Calculated properties

monoclinic Ti2V2N3 (C2/m, monoclinic) by r2SCAN → electron-phonon coupling constant λ 0.712, average distance an electron travels between collisions at room temperature 2.268 nm
HfSiC2 (P63mc) by r²SCAN+rVV10 → electron effective mass m* 0.34 m_0
hexagonal Ni6SnSb (P-6m2, hexagonal) by PBEsol → atomic volume 12 Å^3/atom
Sc2HfN (Immm), +2.4% biaxial strain in the (001) plane, other dimensions held by PBEsol → calculated energy gap 0.0 eV